Crystal	Space group	System	Method	Remark	Overall reaction energy per atom removed [eV]
bulk LaF3	P-3c1	etch reaction LaF3(s) + NH3(g) → LaF2(NH2)(g) + HF(g)	ωB97M-V//r2SCAN+rVV10	only r2SCAN+rVV10 has a lab check's verdict	6.26
bulk GaF3	R-3c	etch reaction GaF3(s) + 3 H2(g) → GaH3(g) + 3 HF(g)	RPBE//r2SCAN+rVV10	only r2SCAN+rVV10 has a lab check's verdict	2.79
bulk SnF4 crystal	I4/mmm	etch reaction SnF4(s) + 3 Hdmae(g) → SnF(dmae)3(g) + 3 HF(g) (dmae = 2-dimethylaminoethoxide)	RPBE//r2SCAN+rVV10	only r2SCAN+rVV10 has a lab check's verdict	0.98
bare (110) surface of rutile TiO2	-	reaction Ti* + 4 Htfac(g) → Ti vacancy holding 4 H + Ti(tfac)4(g) (tfac = trifluoroacetylacetonate) at a top Ti atom (originally bonded to 5 O), 1.15 nm² surface cell	RPBE//r2SCAN+rVV10	r2SCAN+rVV10 missed its lab check on which materials etch; sensitive to the slab's thickness	0.59
fluorinated m-ZrO2(-111) with 18.0 F/nm²	-	reaction Zr* + 4 F* + 4 HBr(g) → Zr vacancy + ZrBr4(g) + 4 HF(g) at a top Zr atom (originally bonded to 6 F; already out on the surface, 6.4 Å from its lattice site), restructured surface, 1.33 nm² supercell	r2SCAN+rVV10	this method missed its lab check on which materials etch; the surface has many rebuilt forms, and lower ones may exist; the surface is metastable, as it has a lower form	3.22
bulk HfF4 crystal	C2/c	etch reaction HfF4(s) + Hdmae(g) → HfF3(dmae)(g) + HF(g) (dmae = 2-dimethylaminoethoxide)	RPBE//r2SCAN+rVV10	only r2SCAN+rVV10 has a lab check's verdict	0.62
bulk ScF3	Pm-3m	etch reaction ScF3(s) + 2 C2H6(g) → ScF(C2H5)2(g) + 2 HF(g)	rev-vdW-DF2//r2SCAN+rVV10	only r2SCAN+rVV10 has a lab check's verdict	8.44
(100) surface of β-ZrF4 with one ZrF4 unit added	-	reaction Zr* + 4 F* + Hdmae(g) → ZrF3(dmae)(g) + HF(g) (dmae = 2-dimethylaminoethoxide) at the added Zr atom (originally bonded to 6 F), 1.54 nm² surface cell	ωB97M-V//r2SCAN+rVV10	r2SCAN+rVV10 missed its lab check on which materials etch	1.73
NiO(100) at zero adsorbate coverage	-	reaction Ni* + 2 HCl(g) + CO(g) → Ni vacancy holding 2 H + NiCl2(CO)(g) at a top Ni atom (originally bonded to 5 O), 1.38 nm² surface cell	RPBE//r2SCAN+rVV10	not checked against measurements; another spin state is close in energy	-0.73
bulk Ni	Fm-3m	etch reaction Ni(s) + CO(g) → Ni(CO)(g)	rev-vdW-DF2//r2SCAN+rVV10	not checked against measurements	2.24
chlorinated monoclinic HfO2(-111), with 9.2 Cl per nm²	-	reaction Hf* + 4 Cl* + 2 Hacnac(g) → Hf vacancy + HfCl2(acnac)2(g) + 2 HCl(g) (acnac = 4-iminopent-2-en-2-olate) at a top Hf atom (originally bonded to 4 O and 3 Cl), 1.31 nm² cell	ωB97M-V//r2SCAN+rVV10	r2SCAN+rVV10 missed its lab check on which materials etch; includes the strain of a crowded layer; may include a rearrangement of the surface	0.90
CoCl2(10-14) plus one CoCl2 unit	-	reaction Co* + 2 Cl* + 2 C2H6(g) → Co(C2H5)2(g) + 2 HCl(g) at the added Co atom (originally bonded to 4 Cl), 1.49 nm² surface cell	HSE06-D3(BJ)//r2SCAN+rVV10	r2SCAN+rVV10 missed its lab check on which materials etch; another spin state is close in energy	5.67
clean α-Al2O3(0001) surface	-	reaction Al* + 3 HCl(g) + 2 THF(g) → Al vacancy holding 3 H + AlCl3(THF)2(g) at a top Al atom (originally bonded to 3 O), 1.37 nm² surface cell	ωB97M-V//r2SCAN+rVV10	not checked against measurements	-3.66
5-fold site on the FeF3(01-12) surface	-	reaction Fe* + 3 F* + Sn(acac)2(g) → Fe vacancy + FeF2(acac)(g) + SnF(acac)(g) at a top Fe atom (originally bonded to 5 F), 1.33 nm² surface cell	RPBE//r2SCAN+rVV10	r2SCAN+rVV10 missed its lab check on which materials etch	1.28
fluorinated bixbyite Y2O3(111), F areal density 3.1 × 10¹⁴ cm⁻²	-	reaction Y* + 3 F* + 2 SiI4(g) → Y vacancy + YFI2(g) + 2 SiFI3(g) at a top Y atom (originally bonded to 3 O and 3 F), 1.94 nm² surface cell	HSE06-D3(BJ)//r2SCAN+rVV10	r2SCAN+rVV10 missed its lab check on which materials etch	7.72
α-AlF3(11-20)	-	reaction Al* + 3 F* + 3 HNMe2(g) → Al vacancy + Al(NMe2)3(g) + 3 HF(g) at a top Al atom (originally bonded to 5 F), 1.39 nm² surface cell	rev-vdW-DF2//r2SCAN+rVV10	r2SCAN+rVV10 missed its lab check on which materials etch	6.54